r²SCAN predicts that BaAgCuSiTe4 [P31] has an elastic shear modulus of 18 GPa and an elastic modulus of 46 GPa. r2SCAN+rVV10 predicts that triclinic Nb₂OTe₄Cl₁₀ [P-1, no. 2] has an elastic shear modulus of 8 GPa and an elastic modulus of 22 GPa. r²SCAN predicts that monoclinic MoVCaSrO₆ [C2/c, no. 15] has an elastic shear modulus of 97 GPa and an elastic modulus of 247 GPa. r²SCAN predicts that Sr4Al7Ge16 [P-43n] has an elastic shear modulus of 34 GPa and an elastic modulus of 87 GPa. r²SCAN gives Hf2BeSi [Amm2] an elastic shear modulus of 109 GPa and an elastic modulus of 262 GPa. r2SCAN+rVV10 gives rhombohedral CdMgSe₄ [R-3, no. 148] an elastic shear modulus of 28 GPa and an elastic modulus of 73 GPa. PBEsol gives orthorhombic ThPbTeO₆ [P2₁2₁2₁, no. 19] an elastic shear modulus of 45 GPa and an elastic modulus of 121 GPa. r2SCAN+U predicts that orthorhombic Fe₅O₆ [Cmc2₁, no. 36] has an elastic shear modulus of 49 GPa and an elastic modulus of 134 GPa. r²SCAN predicts that monoclinic RaSiO₃ [C2/c, no. 15] has an elastic shear modulus of 30 GPa and an elastic modulus of 77 GPa. r²SCAN gives cubic Sc₇YO₇ [F-43m, no. 216] an elastic shear modulus of 86 GPa and an elastic modulus of 220 GPa. r2SCAN+rVV10 predicts that CaPo [Fm-3m] has an elastic shear modulus of 24 GPa and an elastic modulus of 59 GPa. r²SCAN predicts that cubic La₃SrTe₄ [Pm-3m, no. 221] has an elastic shear modulus of 27 GPa and an elastic modulus of 69 GPa. r²SCAN gives triclinic SnCa₄SrSi₂O₈I₄ [P1, no. 1] an elastic shear modulus of 17 GPa and an elastic modulus of 45 GPa. r²SCAN predicts that ScZr4B4C3 [P3m1] has an elastic shear modulus of 183 GPa and an elastic modulus of 429 GPa. r2SCAN+rVV10 gives orthorhombic Hg₃GeTe₅ [C222₁, no. 20] an elastic shear modulus of 13 GPa and an elastic modulus of 33 GPa. r²SCAN predicts that tetragonal Nd₂SrB₁₅H₂ [P4/mmm, no. 123] has an elastic shear modulus of 93 GPa and an elastic modulus of 225 GPa. r2SCAN+rVV10 gives monoclinic PdTl₂As₄Se₆S₂ [Cm, no. 8] an elastic shear modulus of 9 GPa and an elastic modulus of 23 GPa. r²SCAN predicts that cubic NiAsTe [P2₁3, no. 198] has an elastic shear modulus of 58 GPa and an elastic modulus of 145 GPa. r2SCAN+U gives orthorhombic MnCoBiO₅ [Pbam, no. 55] an elastic shear modulus of 70 GPa and an elastic modulus of 182 GPa. r²SCAN gives Cs2LiCu5Se6 [P-4m2] an elastic shear modulus of 9 GPa and an elastic modulus of 23 GPa. r²SCAN gives V3S [I-42m] an elastic shear modulus of 104 GPa and an elastic modulus of 268 GPa. r²SCAN gives orthorhombic LiNa₂K₅Si₈ [P2₁2₁2₁, no. 19] an elastic shear modulus of 10 GPa and an elastic modulus of 25 GPa. r²SCAN predicts that cubic PdSbAs [P2₁3, no. 198] has an elastic shear modulus of 48 GPa and an elastic modulus of 124 GPa. r²SCAN predicts that rhombohedral Zr₂Sc [R-3m, no. 166] has an elastic shear modulus of 39 GPa and an elastic modulus of 100 GPa. r²SCAN gives rhombohedral ZrTbSe₂ [R-3m, no. 166] an elastic shear modulus of 39 GPa and an elastic modulus of 103 GPa. r2SCAN+rVV10 predicts that cubic PdLi₂H₆ [Fm-3m, no. 225] has an elastic shear modulus of 26 GPa and an elastic modulus of 61 GPa. r2SCAN+rVV10 gives monoclinic Sn₅BaS₆ [P2₁, no. 4] an elastic shear modulus of 21 GPa and an elastic modulus of 53 GPa. r²SCAN predicts that cubic WZn₃N₄ [P-43m, no. 215] has an elastic shear modulus of 68 GPa and an elastic modulus of 178 GPa. r²SCAN gives orthorhombic Cu₇Ge [Pmn2₁, no. 31] an elastic shear modulus of 52 GPa and an elastic modulus of 140 GPa. r2SCAN+D4 gives ScTe2 [P-3m1] an elastic shear modulus of 5 GPa and an elastic modulus of 14 GPa. r²SCAN gives monoclinic PtPSCl [Pc, no. 7] an elastic shear modulus of 20 GPa and an elastic modulus of 49 GPa. r²SCAN gives SiS2 [Pna21] an elastic shear modulus of 24 GPa and an elastic modulus of 56 GPa.